BiGaO2S [P4mm] was studied in DFT (LDA) (remark: without LO-TO splitting), where its top optical phonon equals 525 cm-1.

Within hybrid DFT (HSE06), AgMn2InTe4 [I-42m] (+1.5% biaxial strain in the (001) plane) (remark: without LO-TO splitting) is found to have a top optical phonon of 182 cm-1.

CdSnPAs [I2_12_12_1] was studied in PET-OMAD-S (machine-learned potential) (remark: without LO-TO splitting), where its top optical phonon equals 321 cm-1.

Within BEEF-vdW, BaAu2P4 [I4/mmm] (remark: without LO-TO splitting) is found to have a top optical phonon of 421 cm-1.

EuOF [R-3m] was studied in MACE-MPA-0 (machine-learned potential) (remark: without LO-TO splitting), where its top optical phonon equals 370 cm-1.

Within SevenNet-l3i5 (machine-learned potential), TaCu3 [Pm-3m] (on the lattice of TaCo3) (remark: without LO-TO splitting) is found to have a top optical phonon of 247 cm-1.

Cs2V2TeSSe4 [P1] was studied in DFT (r2SCAN) (remark: without LO-TO splitting), where its top optical phonon equals 447 cm-1.

Ba2ScO3F [P4/nmm] was studied in hybrid DFT (HSE06) (remark: without LO-TO splitting), where its top optical phonon equals 604 cm-1.

Within DFT-PBEsol, TiAlH6 [R-3] (remark: without LO-TO splitting) is found to have a top optical phonon of 1792 cm-1.

Ga2NSb [Pmc21] (-2.4% uniaxial strain along [100]) was studied in PET-OMat-S (machine-learned potential) (remark: without LO-TO splitting), where its top optical phonon equals 489 cm-1.

YFe2Zn [R3m] was studied in DFT (r2SCAN) (remark: doubtful; without LO-TO splitting), where its top optical phonon equals 274 cm-1.

hexagonal Be3N2 (+2.4% biaxial strain in the (0001) plane) was studied in PET-OMAD-S (machine-learned potential) (remark: without LO-TO splitting), where its top optical phonon equals 1106 cm-1.